Simulation summary

| Compound | Case | Method | Remark | Result |
|---|---|---|---|---|
| free-standing wz-GaN(0001) (bulk space group P6_3mc, thickness of 3 cation layers) | 2×2 cell, with 3 × (OH⁻ added on the positive face and H⁺ added on the negative face) per 35 Å² cell | r2SCAN+rVV10 | not checked against measurements | effective coordination number in cation layer 1 (counted from the polarization's positive face) 4.5 |
| gas-phase reaction of MoI4 with (CH3)2NNH2 to form Mo(CH3N(CH3)NH)I3 by proton transfer and HI elimination | - | r2SCAN-D4//ωB97X-D3(BJ) | the same calculation in ωB97M-V missed its lab check on transition metals' reaction enthalpies | reaction enthalpy at 298 K -1.8 kJ/mol |